Relaxed structures from a DFT study of the etch step (*O)SiF3 + HF(g) + NH3(g) → *OH + NH3(g) + SiF4(g) (HF breaking the last Si-O back bond, with NH3 as the proton's relay; once the site has reacted with 2 HF) on amorphous SiO2 with 4.1 OH per nm²

They can include metastable forms and reference structures, such as a clean host or a free molecule. Learned potentials proposed many of the starting structures, and made any amorphous part.

A slab (F4H17NO59Si29), relaxed in r2SCAN+rVV10 with the first 34 atoms held:
110
Lattice="12.0481 0 0 -0.1842 12.0409 0 0 0 27.5" pbc="T T F"
H 6.495 8.504 6
H 1.397 2.37 6.221
H 5.891 4.253 6.189
H 11.44 11.547 6.235
O 0.269 11.591 6.618
O 0.771 2.226 6.933
O 8.161 3.645 7.092
H 10.633 4.226 7.212
Si 6.606 3.958 7.436
Si 6.571 8.685 7.449
Si 0.771 0.764 7.654
O 7.192 10.182 7.743
H 2.94 4.14 7.884
Si 9.444 3.98 8.027
O 5.941 2.668 8.148
O 7.549 7.546 8.092
O 5.076 8.57 8.086
O 2.237 0.405 8.21
O 6.488 5.182 8.481
O 9.145 0.083 8.704
O 11.695 0.874 8.784
O 9.067 5.368 8.81
O 3.884 10.753 8.875
O 9.703 2.679 8.951
Si 7.654 6.183 8.968
Si 7.948 10.878 9
Si 3.326 0.06 9.347
Si 10.2 1.178 9.301
Si 4.285 9.267 9.312
O 8.806 9.659 9.647
O 2.968 8.441 9.835
O 6.863 11.426 10.101
O 5.329 9.28 10.562
O 2.308 11.819 10.685
Si 2.959 4.276 9.347
O 2.987 5.871 9.5
Si 5.344 2.516 9.643
O 4.473 1.152 9.661
O 4.324 3.707 9.998
O 1.729 3.58 10.177
O 7.348 6.468 10.527
Si 2.874 7.027 10.593
O 6.577 2.652 10.672
O 10.29 1.055 10.904
Si 9.247 9.516 11.205
O 1.451 6.8 11.337
O 10.785 9.932 11.424
O 4.16 7.053 11.589
Si 1.285 3.266 11.713
Si 7.142 11.536 11.714
O 11.722 3.108 11.761
O 9.016 8.026 11.755
O 9.041 3.173 11.852
Si 4.999 8.419 11.933
Si 10.374 2.243 12.007
Si 7.538 2.534 11.965
Si 7.693 7.113 11.965
Si 2.046 0.277 12.141
O 7.828 0.961 12.118
O 8.34 10.525 12.067
O 2.017 1.904 12.254
O 0.346 11.812 12.341
O 6.44 7.996 12.512
O 1.695 4.536 12.66
Si 11.597 10.458 12.706
Si 1.212 6.088 12.773
O 5.937 11.243 12.752
O 4.028 9.264 12.909
O 8.028 5.997 13.067
O 0.535 9.253 13.127
O 6.779 3.091 13.279
O 11.721 6.14 13.306
O 2.753 11.611 13.29
O 10.436 1.574 13.474
O 2.005 7.068 13.817
H 7.368 3.579 13.892
O 10.639 10.957 13.935
Si 3.44 10.306 14
Si 1.268 8.436 14.328
H 6.483 1.52 14.369
Si 6.084 11.289 14.408
Si 10.742 0.43 14.559
Si 8.338 5.972 14.66
Si 11.308 6.513 14.849
O 6.655 0.737 14.915
O 8.589 4.364 14.922
O 9.727 6.804 14.929
O 2.353 9.481 14.913
O 7.209 10.257 14.887
O 4.609 10.852 14.95
H 0.863 0.919 15.01
O 0.06 7.89 15.297
O 0.013 0.783 15.432
O 9.534 0.386 15.632
O 7.158 6.498 15.578
H 7.09 9.654 15.662
H 9.613 10.012 15.662
H 8.376 4.03 15.801
H 11.409 4.489 15.803
O 11.787 5.367 15.885
H 7.234 7.338 16.113
H 10.447 8.788 16.373
N 9.72 9.483 16.528
F 8.149 2.326 16.782
F 7.46 8.642 16.85
H 8.682 9.025 16.755
Si 8.754 0.879 16.925
H 10.019 10.114 17.264
F 7.487 11.898 17.388
F 9.783 0.971 18.112

A slab (F4H17NO59Si29), relaxed in r2SCAN+rVV10 with the first 34 atoms held:
110
Lattice="12.0481 0 0 -0.1842 12.0409 0 0 0 27.5" pbc="T T F"
H 6.495 8.504 6
H 1.397 2.37 6.221
H 5.891 4.253 6.189
H 11.44 11.547 6.235
O 0.269 11.591 6.618
O 0.771 2.226 6.933
O 8.161 3.645 7.092
H 10.633 4.226 7.212
Si 6.606 3.958 7.436
Si 6.571 8.685 7.449
Si 0.771 0.764 7.654
O 7.192 10.182 7.743
H 2.94 4.14 7.884
Si 9.444 3.98 8.027
O 5.941 2.668 8.148
O 7.549 7.546 8.092
O 5.076 8.57 8.086
O 2.237 0.405 8.21
O 6.488 5.182 8.481
O 9.145 0.083 8.704
O 11.695 0.874 8.784
O 9.067 5.368 8.81
O 3.884 10.753 8.875
O 9.703 2.679 8.951
Si 7.654 6.183 8.968
Si 7.948 10.878 9
Si 3.326 0.06 9.347
Si 10.2 1.178 9.301
Si 4.285 9.267 9.312
O 8.806 9.659 9.647
O 2.968 8.441 9.835
O 6.863 11.426 10.101
O 5.329 9.28 10.562
O 2.308 11.819 10.685
Si 2.957 4.275 9.347
O 2.982 5.871 9.5
Si 5.342 2.515 9.642
O 4.474 1.152 9.657
O 4.322 3.707 9.998
O 1.724 3.583 10.174
O 7.349 6.465 10.529
Si 2.876 7.027 10.592
O 6.577 2.648 10.668
O 10.288 1.061 10.905
Si 9.246 9.512 11.204
O 1.454 6.805 11.343
O 10.786 9.916 11.42
O 4.162 7.051 11.587
Si 1.282 3.261 11.709
Si 7.144 11.534 11.714
O 11.717 3.117 11.759
O 9.016 8.023 11.757
O 9.032 3.176 11.852
Si 5.001 8.417 11.932
Si 10.369 2.251 12.005
Si 7.531 2.53 11.965
Si 7.695 7.108 11.968
Si 2.039 0.274 12.144
O 7.83 0.958 12.118
O 8.343 10.523 12.068
O 2.012 1.903 12.246
O 0.341 11.798 12.302
O 6.44 7.99 12.514
O 1.698 4.531 12.66
Si 11.607 10.45 12.691
Si 1.214 6.081 12.769
O 5.941 11.238 12.754
O 4.033 9.255 12.916
O 8.038 5.998 13.073
O 0.544 9.241 13.111
O 6.757 3.076 13.274
O 11.726 6.13 13.312
O 2.759 11.598 13.273
O 10.43 1.584 13.474
O 2.001 7.05 13.834
H 7.345 3.553 13.901
O 10.651 10.943 13.928
Si 3.439 10.307 13.997
Si 1.271 8.436 14.319
H 6.491 1.512 14.368
Si 6.084 11.285 14.408
Si 10.766 0.421 14.527
Si 8.344 5.919 14.664
O 6.664 0.73 14.918
O 8.555 4.305 14.869
Si 11.328 6.491 14.859
O 2.357 9.471 14.911
O 7.205 10.251 14.9
O 9.746 6.722 14.973
O 4.608 10.85 14.95
O 0.141 0.677 15.26
O 0.06 7.892 15.292
H 0.427 1.578 15.423
O 9.563 0.385 15.617
O 7.174 6.444 15.597
H 9.508 10.018 15.624
H 7.057 9.633 15.657
H 8.476 3.953 15.762
O 11.76 5.3 15.875
H 7.232 7.295 16.116
H 0.571 5.362 16.297
H 10.383 8.783 16.269
N 9.658 9.468 16.471
H 8.635 9 16.728
F 8.171 2.316 16.785
F 7.413 8.607 16.847
Si 8.794 0.877 16.914
H 9.985 10.084 17.207
F 7.543 11.886 17.398
F 9.84 0.982 18.089

A slab (F4H17NO59Si29), relaxed in r2SCAN+rVV10 with the first 34 atoms held:
110
Lattice="12.0481 0 0 -0.1842 12.0409 0 0 0 27.5" pbc="T T F"
H 6.495 8.504 6
H 1.397 2.37 6.221
H 5.891 4.253 6.189
H 11.44 11.547 6.235
O 0.269 11.591 6.618
O 0.771 2.226 6.933
O 8.161 3.645 7.092
H 10.633 4.226 7.212
Si 6.606 3.958 7.436
Si 6.571 8.685 7.449
Si 0.771 0.764 7.654
O 7.192 10.182 7.743
H 2.94 4.14 7.884
Si 9.444 3.98 8.027
O 5.941 2.668 8.148
O 7.549 7.546 8.092
O 5.076 8.57 8.086
O 2.237 0.405 8.21
O 6.488 5.182 8.481
O 9.145 0.083 8.704
O 11.695 0.874 8.784
O 9.067 5.368 8.81
O 3.884 10.753 8.875
O 9.703 2.679 8.951
Si 7.654 6.183 8.968
Si 7.948 10.878 9
Si 3.326 0.06 9.347
Si 10.2 1.178 9.301
Si 4.285 9.267 9.312
O 8.806 9.659 9.647
O 2.968 8.441 9.835
O 6.863 11.426 10.101
O 5.329 9.28 10.562
O 2.308 11.819 10.685
Si 2.952 4.275 9.347
O 2.987 5.872 9.497
Si 5.341 2.516 9.642
O 4.476 1.15 9.657
O 4.315 3.703 9.998
O 1.715 3.596 10.178
O 7.346 6.469 10.527
Si 2.877 7.026 10.59
O 6.574 2.657 10.67
O 10.286 1.057 10.904
Si 9.245 9.514 11.204
O 1.456 6.803 11.34
O 10.785 9.916 11.418
O 4.162 7.051 11.588
Si 1.281 3.262 11.715
Si 7.142 11.535 11.714
O 11.719 3.103 11.776
O 9.014 8.025 11.758
O 9.035 3.17 11.855
Si 5 8.417 11.932
Si 10.368 2.24 12.013
Si 7.531 2.534 11.966
Si 7.693 7.11 11.966
Si 2.039 0.283 12.14
O 7.819 0.96 12.116
O 8.345 10.527 12.07
O 2.028 1.908 12.233
O 0.34 11.805 12.291
O 6.439 7.994 12.516
O 1.699 4.533 12.665
Si 11.622 10.446 12.679
Si 1.217 6.083 12.768
O 5.941 11.235 12.757
O 4.029 9.254 12.916
O 8.033 5.998 13.067
O 0.575 9.242 13.078
O 6.764 3.082 13.279
O 11.73 6.13 13.314
O 2.748 11.602 13.278
O 10.406 1.551 13.473
O 2.006 7.052 13.832
H 7.361 3.551 13.904
O 10.699 10.927 13.947
Si 3.436 10.309 13.991
Si 1.269 8.437 14.306
H 6.497 1.52 14.371
Si 6.08 11.295 14.411
Si 10.81 0.417 14.526
Si 8.35 5.916 14.655
O 8.602 4.307 14.841
O 6.671 0.736 14.917
Si 11.308 6.505 14.851
O 2.344 9.485 14.91
O 7.192 10.26 14.925
O 4.601 10.858 14.948
O 9.727 6.764 14.96
O 0.175 0.883 15.171
O 0.044 7.911 15.265
O 7.166 6.395 15.595
H 0.669 0.289 15.739
O 9.65 0.343 15.665
H 8.59 3.948 15.733
H 6.999 9.619 15.65
H 9.385 10.065 15.743
O 11.664 5.324 15.899
H 0.513 4.994 15.971
H 7.178 7.248 16.109
H 10.238 8.742 16.234
N 9.545 9.427 16.524
F 8.289 2.324 16.783
F 7.296 8.574 16.846
H 8.506 8.956 16.756
Si 8.9 0.887 16.953
H 9.901 9.949 17.317
F 7.632 11.92 17.45
F 9.948 1 18.124

A slab (F4H17NO59Si29), relaxed in r2SCAN+rVV10 with the first 34 atoms held:
110
Lattice="12.0481 0 0 -0.1842 12.0409 0 0 0 27.5" pbc="T T F"
H 6.495 8.504 6
H 1.397 2.37 6.221
H 5.891 4.253 6.189
H 11.44 11.547 6.235
O 0.269 11.591 6.618
O 0.771 2.226 6.933
O 8.161 3.645 7.092
H 10.633 4.226 7.212
Si 6.606 3.958 7.436
Si 6.571 8.685 7.449
Si 0.771 0.764 7.654
O 7.192 10.182 7.743
H 2.94 4.14 7.884
Si 9.444 3.98 8.027
O 5.941 2.668 8.148
O 7.549 7.546 8.092
O 5.076 8.57 8.086
O 2.237 0.405 8.21
O 6.488 5.182 8.481
O 9.145 0.083 8.704
O 11.695 0.874 8.784
O 9.067 5.368 8.81
O 3.884 10.753 8.875
O 9.703 2.679 8.951
Si 7.654 6.183 8.968
Si 7.948 10.878 9
Si 3.326 0.06 9.347
Si 10.2 1.178 9.301
Si 4.285 9.267 9.312
O 8.806 9.659 9.647
O 2.968 8.441 9.835
O 6.863 11.426 10.101
O 5.329 9.28 10.562
O 2.308 11.819 10.685
Si 2.942 4.273 9.352
O 2.963 5.87 9.51
O 4.481 1.152 9.661
Si 5.347 2.522 9.653
O 4.311 3.707 9.995
O 1.709 3.58 10.183
O 7.303 6.479 10.513
Si 2.867 7.027 10.604
O 6.566 2.687 10.708
O 10.275 1.051 10.905
Si 9.273 9.504 11.194
O 1.471 6.785 11.395
O 10.827 9.85 11.397
O 4.169 7.054 11.585
Si 1.293 3.252 11.729
O 8.985 8.02 11.736
Si 7.165 11.515 11.712
O 11.729 3.076 11.819
O 9.044 3.142 11.909
Si 7.645 7.136 11.937
Si 4.976 8.435 11.927
Si 10.379 2.203 12.045
Si 7.525 2.537 12.01
Si 2.046 0.275 12.145
O 7.759 0.954 12.142
O 8.414 10.56 12.055
O 2.036 1.897 12.245
O 0.35 11.784 12.271
O 6.428 8.058 12.513
O 1.752 4.508 12.674
Si 11.671 10.398 12.652
Si 1.274 6.056 12.836
O 6 11.115 12.768
O 4.001 9.264 12.905
O 0.674 9.229 13.018
O 7.881 6.017 13.06
O 2.78 11.622 13.279
O 6.798 3.049 13.362
O 11.811 6.041 13.428
O 10.413 1.475 13.488
O 2.062 7.057 13.867
O 10.738 10.844 13.918
H 7.299 3.639 13.953
Si 3.436 10.322 13.997
Si 1.312 8.449 14.299
Si 6.151 11.115 14.414
Si 10.851 0.316 14.524
H 6.738 1.299 14.495
Si 8.299 6.247 14.613
O 9.698 7.078 14.572
Si 11.227 6.636 14.832
H 6.937 9.042 14.87
O 2.368 9.5 14.925
O 4.644 10.813 14.939
O 6.907 0.475 14.976
O 7.174 9.981 14.971
O 8.364 4.708 15.136
O 0.265 0.618 15.158
O 0.047 7.993 15.223
O 7.149 7.164 15.333
H 0.467 1.498 15.483
O 9.726 0.249 15.69
O 11.307 5.557 16.027
H 8.514 4.554 16.073
H 8.711 9.491 16.108
H 10.333 9.17 16.166
H 7.31 7.14 16.29
F 8.236 2.229 16.651
H 10.639 5.766 16.709
N 9.461 9.093 16.689
Si 8.962 0.867 16.933
H 9.271 7.989 16.933
F 9.049 6.693 17.162
H 9.533 9.641 17.539
F 7.801 11.847 17.55
F 10.01 1.185 18.065
